First-principles data

At the HSE06 on r²SCAN geometries level, an O atom (bonded to 2 In and 2 Zn; 3.95 Å from the defect) at interstitial H (charge +1; as a hydroxyl; nearest metals In at 2.6 Å, In at 2.7 Å, In at 2.8 Å, Zn at 3.0 Å and In at 3.1 Å) in amorphous ternary oxide containing indium and zinc in a mole ratio of 1 to 1 (remark: such values missed their lab check; a learned potential made the glass) shows a ¹⁷O quadrupolar coupling constant C_Q of -2.20 MHz.
At the LAK on r²SCAN geometries level, an O atom (bonded to 1 In and 2 Ga; 3.17 Å from the defect) at an O vacancy (charge 0; the missing O was bonded to 1 In and 2 Ga; nearest metals Ga at 1.6 Å, Ga at 1.6 Å, In at 2.9 Å, Ga at 3.1 Å and Zn at 3.1 Å) in amorphous 1:2:1 indium-gallium-zinc oxide (remark: such values missed their lab check; a learned potential made the glass) shows a ¹⁷O quadrupolar coupling constant C_Q of 5.47 MHz.
At the DFT (r2SCAN) level, an O atom (bonded to 1 In, 1 Ga and 1 Zn; 3.41 Å from the defect) at interstitial H (charge +1; as a hydroxyl; nearest metals Ga at 2.5 Å, Ga at 2.5 Å, Ga at 3.3 Å, Zn at 3.4 Å and Ga at 3.5 Å) in amorphous 1:3:2 indium-gallium-zinc oxide (remark: such values missed their lab check; a learned potential made the glass) shows a ¹⁷O quadrupolar coupling constant C_Q of 5.14 MHz and a ηQ of 0.49.
At the DFT (r2SCAN) level, an O atom (bonded to 2 In, 1 Ga and 1 Zn at 1.92 to 2.52 Å) in amorphous InGaZnO4 (cooled at 3 K/ps) (defect-free, quenched sample 6) (remark: such values missed their lab check; a learned potential made the glass) shows a ¹⁷O quadrupolar coupling constant C_Q of -2.39 MHz and a ηQ of 0.23.
According to LAK on r²SCAN geometries, an O atom (bonded to 1 In and 2 Ga; 3.97 Å from the defect) at an O vacancy holding one H (charge -1; as H on metal; the missing O was bonded to 3 Ga; nearest metals Ga at 1.6 Å, Ga at 1.8 Å, Ga at 2.5 Å, Ga at 3.4 Å and Ga at 3.6 Å) in amorphous ternary oxide containing indium and gallium in a mole ratio of 1 to 5 (remark: such values missed their lab check; a learned potential made the glass; metals trap two of the electrons, and in HSE06 such forms are almost never as stable as charge +1) has a ¹⁷O quadrupolar coupling constant C_Q of 5.58 MHz.
According to HSE06 on r²SCAN geometries, an O atom (bonded to 4 Zn at 1.95 to 2.07 Å) in amorphous In-Zn oxide (In:Zn = 1:5) (defect-free, quenched sample 5) (remark: such values missed their lab check; a learned potential made the glass) has a ¹⁷O quadrupolar coupling constant C_Q of 0.99 MHz.
According to LAK on r²SCAN geometries, an O atom (bonded to 1 In and 3 Zn; 3.24 Å from the defect) at interstitial H (charge -1; as H on metal; nearest metals Zn at 1.8 Å, In at 2.0 Å, Zn at 2.8 Å, Zn at 3.0 Å and In at 3.0 Å) in amorphous In-Zn oxide (In:Zn = 1:2) (remark: such values missed their lab check; a learned potential made the glass; usually not the lowest form at this charge) has a ¹⁷O quadrupolar coupling constant C_Q of -1.70 MHz.
According to HSE06 on r²SCAN geometries, an O atom (bonded to 3 In and 1 Ga; 3.88 Å from the defect) at interstitial H (charge -1; as a hydroxyl; nearest metals In at 2.4 Å, Ga at 2.5 Å, In at 2.8 Å, In at 2.8 Å and In at 3.2 Å) in amorphous 2:1:1 indium-gallium-zinc oxide (remark: such values missed their lab check; a learned potential made the glass; it may ionize in a larger cell; metals trap two of the electrons, and in HSE06 such forms are almost never as stable as charge +1; includes a lasting rearrangement of the glass; the sign means little, as η is near 1) has a ¹⁷O quadrupolar coupling constant C_Q of -2.35 MHz.
At the HSE06 on r²SCAN geometries level, an O atom (bonded to 2 In and 2 Zn at 1.93 to 2.24 Å) in amorphous 5:1:6 indium-gallium-zinc oxide (defect-free quenched configuration #5) (remark: such values missed their lab check; a learned potential made the glass) shows a ¹⁷O quadrupolar coupling constant C_Q of 4.39 MHz.
According to DFT (r2SCAN), an O atom (bonded to 1 In and 2 Ga; 3.01 Å from the defect) at interstitial H (charge +1; as a hydroxyl; nearest metals Zn at 2.6 Å, Ga at 2.8 Å, In at 2.8 Å, In at 2.8 Å and Ga at 2.9 Å) in amorphous In-Ga-Zn oxide (In:Ga:Zn = 2:1:3) (remark: such values missed their lab check; a learned potential made the glass; includes a lasting rearrangement of the glass) has a ¹⁷O quadrupolar coupling constant C_Q of 4.47 MHz and a ηQ of 0.68.
According to DFT (r2SCAN), an O atom (bonded to 4 In at 2.11 to 2.31 Å) in amorphous 4:1:1 indium-gallium-zinc oxide (defect-free quenched configuration #6) (remark: such values missed their lab check; a learned potential made the glass) has a ¹⁷O quadrupolar coupling constant C_Q of 2.22 MHz and a ηQ of 0.78.
At the DFT (r2SCAN) level, an O atom (bonded to 4 In; 3.74 Å from the defect) at interstitial H (charge -1; as H on metal; nearest metals In at 1.7 Å, Zn at 2.2 Å, Ga at 3.0 Å, In at 3.1 Å and In at 3.5 Å) in amorphous In-Ga-Zn oxide (In:Ga:Zn = 10:1:1) (remark: such values missed their lab check; a learned potential made the glass; usually not the lowest form at this charge; includes a lasting rearrangement of the glass) shows a ¹⁷O quadrupolar coupling constant C_Q of 2.20 MHz and a ηQ of 0.19.
According to HSE06 on r²SCAN geometries, an O atom (bonded to 3 Ga at 1.86 to 1.91 Å) in amorphous ternary oxide containing gallium and zinc in a mole ratio of 1 to 2 (defect-free quenched configuration #4) (remark: such values missed their lab check; a learned potential made the glass) has a ¹⁷O quadrupolar coupling constant C_Q of 6.21 MHz.
At the HSE06 on r²SCAN geometries level, an O atom (bonded to 1 In and 2 Ga at 1.83 to 2.21 Å) in amorphous In-Ga oxide (In:Ga = 2:1) (defect-free, quenched sample 4) (remark: such values missed their lab check; a learned potential made the glass) shows a ¹⁷O quadrupolar coupling constant C_Q of 5.18 MHz.
At the LAK on r²SCAN geometries level, an O atom (bonded to 2 In and 2 Zn; 3.17 Å from the defect) at interstitial H (charge -1; as a hydroxyl; nearest metals Zn at 2.4 Å, Zn at 2.5 Å, Zn at 2.5 Å, Zn at 2.6 Å and In at 3.0 Å) in amorphous ternary oxide containing indium and zinc in a mole ratio of 2 to 1 (remark: such values missed their lab check; a learned potential made the glass; it may ionize in a larger cell; metals trap two of the electrons, and in HSE06 such forms are almost never as stable as charge +1) shows a ¹⁷O quadrupolar coupling constant C_Q of 1.89 MHz.
According to LAK on r²SCAN geometries, an O atom (bonded to 3 In and 1 Zn; 2.97 Å from the defect) at an O vacancy with one H 4.0 Å away (charge -1; as H on metal; the missing O was bonded to 2 In and 2 Zn; the metals nearest to the vacant site are Ga at 1.6 Å, In at 1.6 Å, Zn at 2.1 Å, Ga at 3.2 Å and Zn at 3.4 Å) in amorphous 3:1:1 indium-gallium-zinc oxide (remark: such values missed their lab check; a learned potential made the glass; it may ionize in a larger cell; metals trap two of the electrons, and in HSE06 such forms are almost never as stable as charge +1) has a ¹⁷O quadrupolar coupling constant C_Q of 2.63 MHz.